Task: estimate the r2SCAN+D3(BJ) result for Ca2PbCl6 (P-31m, trigonal).
Answer: elastic constant C13 9.76 GPa, elastic constant C33 18.12 GPa, elastic constant C44 5.66 GPa and Poisson's ratio (Hill average) 0.282

Q: What does rVV10 give for HfVS2Se2 (P-3m1) (on the lattice of HfTaS2Se2)?
A: The elastic constant C13 is 7.94 GPa, the elastic constant C33 is 31.92 GPa, the elastic constant C44 is 8.83 GPa, the largest spin moment on one atom is 1.204 μB and the Poisson's ratio (Hill average) is 0.240.

Task: estimate the r2SCAN result for W2Co3Cu (R-3m).
Answer: elastic constant C13 162.1 GPa, elastic constant C33 392.6 GPa, elastic constant C44 82.44 GPa, largest spin moment on one atom 1.937 μB, Poisson's ratio (Hill average) 0.318 and longitudinal speed of sound in a polycrystal 5.385 km/s

Task: estimate the PBEsol result for AuRhS2 (P63/mmc).
Answer: elastic constant C13 101.5 GPa, elastic constant C33 329.0 GPa, elastic constant C44 18.41 GPa, Poisson's ratio (Hill average) 0.372, longitudinal speed of sound in a polycrystal 4.479 km/s and transverse speed of sound in a polycrystal 2.023 km/s

Task: estimate the PBEsol result for Sn2SeO5 (P-421c, tetragonal).
Answer: elastic constant C13 14.24 GPa, elastic constant C33 61.86 GPa, elastic constant C44 14.39 GPa, Poisson's ratio (Hill average) 0.204, longitudinal speed of sound in a polycrystal 2.630 km/s and transverse speed of sound in a polycrystal 1.603 km/s

Q: What does r2SCAN give for LaMnTiSn2 (I-4m2) (remark: doubtful)?
A: The elastic constant C13 is 52.61 GPa, the elastic constant C33 is 119.4 GPa, the elastic constant C44 is 31.62 GPa, the largest spin moment on one atom is 3.997 μB, the orbital moment of the most magnetic element is 0.015 μB and the Poisson's ratio (Hill average) is 0.307.

Task: estimate the r2SCAN result for MnCo4Pd4 (I4/mmm, tetragonal) (on the lattice of MnCo4Ni4).
Answer: elastic constant C13 367.8 GPa, elastic constant C33 488.2 GPa, elastic constant C44 201.3 GPa, largest spin moment on one atom 3.566 μB, Poisson's ratio (Hill average) 0.360 and longitudinal speed of sound in a polycrystal 6.981 km/s

Task: estimate the r2SCAN result for InGaMgS4 (R3m, rhombohedral).
Answer: elastic constant C13 63.26 GPa, elastic constant C33 87.60 GPa, elastic constant C44 26.85 GPa, Poisson's ratio (Hill average) 0.386, longitudinal speed of sound in a polycrystal 5.154 km/s and transverse speed of sound in a polycrystal 2.224 km/s

Q: What does r2SCAN give for VNi6Ge6 (P6/mmm, hexagonal)?
A: The elastic constant C13 is 107.3 GPa, the elastic constant C33 is 368.2 GPa, the elastic constant C44 is 76.42 GPa, the largest spin moment on one atom is 2.097 μB, the Poisson's ratio (Hill average) is 0.294 and the longitudinal speed of sound in a polycrystal is 5.656 km/s.

Q: What does r2SCAN give for Rb2SiH5F (I4mm)?
A: The elastic constant C13 is 12.41 GPa, the elastic constant C33 is 28.57 GPa, the elastic constant C44 is 10.08 GPa, the Poisson's ratio (Hill average) is 0.280, the longitudinal speed of sound in a polycrystal is 3.498 km/s and the transverse speed of sound in a polycrystal is 1.935 km/s.

Q: What does PBEsol give for VGeO4 (I-4, tetragonal)?
A: The elastic constant C13 is 13.90 GPa, the elastic constant C33 is 47.46 GPa, the elastic constant C44 is 7.49 GPa, the largest spin moment on one atom is 0.739 μB, the Poisson's ratio (Hill average) is 0.240 and the longitudinal speed of sound in a polycrystal is 3.300 km/s.

Task: estimate the r2SCAN result for Fe2Co2Si (R-3m, rhombohedral).
Answer: elastic constant C13 100.9 GPa, elastic constant C33 386.9 GPa, elastic constant C44 92.81 GPa, largest spin moment on one atom 2.775 μB, orbital moment of the most magnetic element 0.040 μB and Poisson's ratio (Hill average) 0.276

Task: estimate the LDA result for CrPt4Ni3 (I4/mmm, tetragonal).
Answer: elastic constant C13 213.2 GPa, elastic constant C33 360.0 GPa, elastic constant C44 143.8 GPa, largest spin moment on one atom 1.829 μB, magnetocrystalline anisotropy (positive for an easy axis) -0.056 meV/atom and magnetocrystalline anisotropy per volume (positive for an easy axis) -0.707 MJ/m³

Task: estimate the WC result for PdAuBi2 (P-3m1, trigonal) (at 2 GPa).
Answer: elastic constant C13 77.88 GPa, elastic constant C33 158.7 GPa, elastic constant C44 35.57 GPa, Poisson's ratio (Hill average) 0.393, longitudinal speed of sound in a polycrystal 3.267 km/s and transverse speed of sound in a polycrystal 1.371 km/s

Task: estimate the PBEsol result for Ta4Fe2NiPdSn4 (I-4, tetragonal).
Answer: elastic constant C13 114.0 GPa, elastic constant C33 296.8 GPa, elastic constant C44 77.62 GPa, Poisson's ratio (Hill average) 0.298, longitudinal speed of sound in a polycrystal 4.961 km/s and transverse speed of sound in a polycrystal 2.662 km/s

Task: estimate the r2SCAN result for MgNdNi2P2 (P-3m1, trigonal) (remark: doubtful: it relaxed to a cell whose proportions differ from the given one's by over 8%).
Answer: elastic constant C13 65.26 GPa, elastic constant C33 92.91 GPa, elastic constant C44 48.61 GPa, largest spin moment on one atom 3.078 μB, Poisson's ratio (Hill average) 0.284 and longitudinal speed of sound in a polycrystal 5.305 km/s

Q: What does LDA give for MgCdS2 (P-4m2)?
A: The elastic constant C13 is 55.28 GPa, the elastic constant C33 is 71.35 GPa, the elastic constant C44 is 25.84 GPa, the Poisson's ratio (Hill average) is 0.371, the longitudinal speed of sound in a polycrystal is 4.885 km/s and the transverse speed of sound in a polycrystal is 2.213 km/s.

Q: What does r2SCAN give for NbZn2Tl (P4/mmm, tetragonal)?
A: The elastic constant C13 is 75.12 GPa, the elastic constant C33 is 191.2 GPa, the elastic constant C44 is 67.50 GPa, the Poisson's ratio (Hill average) is 0.270, the longitudinal speed of sound in a polycrystal is 4.502 km/s and the transverse speed of sound in a polycrystal is 2.528 km/s.

Task: estimate the r2SCAN+rVV10 result for ZrSSe (P63mc, hexagonal).
Answer: elastic constant C13 8.92 GPa, elastic constant C33 35.20 GPa, elastic constant C44 6.92 GPa and Poisson's ratio (Hill average) 0.249

Q: What does PBEsol give for L10 VIr (P4/mmm, tetragonal)?
A: The elastic constant C13 is 235.1 GPa, the elastic constant C33 is 441.6 GPa, the elastic constant C44 is 165.8 GPa, the Poisson's ratio (Hill average) is 0.307, the longitudinal speed of sound in a polycrystal is 5.664 km/s and the transverse speed of sound in a polycrystal is 2.991 km/s.

Task: estimate the rev-vdW-DF2 result for 1T-VS2 (P-3m1).
Answer: elastic constant C13 17.19 GPa, elastic constant C33 48.03 GPa, elastic constant C44 19.55 GPa and Poisson's ratio (Hill average) 0.200

Task: estimate the PBEsol result for LaCo12B6 (R-3m).
Answer: elastic constant C13 137.8 GPa, elastic constant C33 414.4 GPa, elastic constant C44 138.4 GPa, largest spin moment on one atom 0.816 μB, Poisson's ratio (Hill average) 0.259 and longitudinal speed of sound in a polycrystal 7.118 km/s
When it is measured, the ordered moment is 0.84 μB (for Co, 2 K, 18h site, conical structure, neutron diffraction).

Q: What does PBEsol give for Sc4HfTaCo6 (I4/mmm, tetragonal)?
A: The elastic constant C13 is 89.85 GPa, the elastic constant C33 is 214.9 GPa, the elastic constant C44 is 59.02 GPa, the largest spin moment on one atom is 0.594 μB, the Poisson's ratio (Hill average) is 0.305 and the longitudinal speed of sound in a polycrystal is 5.128 km/s.

Q: What does PBEsol give for Ag2CoNiAl4 (P4mm, tetragonal) (on the lattice of Ru2CoNiAl4)?
A: The elastic constant C13 is 195.2 GPa, the elastic constant C33 is 277.5 GPa, the elastic constant C44 is 128.0 GPa, the largest spin moment on one atom is 0.567 μB, the Poisson's ratio (Hill average) is 0.346 and the longitudinal speed of sound in a polycrystal is 6.519 km/s.

Task: estimate the r2SCAN+D3(BJ) result for HfZr2S2Se4 (P3m1, trigonal).
Answer: elastic constant C13 8.73 GPa, elastic constant C33 38.10 GPa, elastic constant C44 10.72 GPa and Poisson's ratio (Hill average) 0.219

Q: What does r2SCAN give for V2PdCu (P4/mmm, tetragonal)?
A: The elastic constant C13 is 151.6 GPa, the elastic constant C33 is 296.9 GPa, the elastic constant C44 is 117.8 GPa and the Poisson's ratio (Hill average) is 0.334.

Task: estimate the PBEsol result for CoPt4 (I4/mmm).
Answer: elastic constant C13 216.8 GPa, elastic constant C33 354.0 GPa, elastic constant C44 100.1 GPa, largest spin moment on one atom 1.921 μB, magnetocrystalline anisotropy (positive for an easy axis) 0.309 meV/atom and magnetocrystalline anisotropy per volume (positive for an easy axis) 3.487 MJ/m³

Q: What does HSE06 give for Pd2AsTe (P-6m2)?
A: The elastic constant C13 is 95.04 GPa, the elastic constant C33 is 172.6 GPa, the elastic constant C44 is 17.94 GPa, the Poisson's ratio (Hill average) is 0.427, the longitudinal speed of sound in a polycrystal is 4.058 km/s and the transverse speed of sound in a polycrystal is 1.451 km/s.

Q: What does PBEsol give for FePtNi2 (P4/mmm, tetragonal)?
A: The elastic constant C13 is 185.8 GPa, the elastic constant C33 is 322.0 GPa, the elastic constant C44 is 143.8 GPa, the largest spin moment on one atom is 2.964 μB, the magnetocrystalline anisotropy (positive for an easy axis) is -0.129 meV/atom and the magnetocrystalline anisotropy per volume (positive for an easy axis) is -1.735 MJ/m³.

Task: estimate the LDA result for Mn4Co3Pd (P4/mmm) (remark: doubtful: it relaxed to a cell whose proportions differ from the given one's by over 8%).
Answer: elastic constant C13 184.0 GPa, elastic constant C33 309.0 GPa, elastic constant C44 127.9 GPa, largest spin moment on one atom 2.939 μB, magnetocrystalline anisotropy (positive for an easy axis) 0.017 meV/atom and magnetocrystalline anisotropy per volume (positive for an easy axis) 0.239 MJ/m³

Q: What does PBEsol give for CdAlPS (R3m)?
A: The elastic constant C13 is 47.34 GPa, the elastic constant C33 is 140.5 GPa, the elastic constant C44 is 26.28 GPa, the Poisson's ratio (Hill average) is 0.318, the longitudinal speed of sound in a polycrystal is 5.510 km/s and the transverse speed of sound in a polycrystal is 2.846 km/s.

Q: What does r2SCAN give for Zr2Pd2InBi (I-42d, tetragonal)?
A: The elastic constant C13 is 87.57 GPa, the elastic constant C33 is 175.1 GPa, the elastic constant C44 is 58.40 GPa, the Poisson's ratio (Hill average) is 0.306, the longitudinal speed of sound in a polycrystal is 4.574 km/s and the transverse speed of sound in a polycrystal is 2.419 km/s.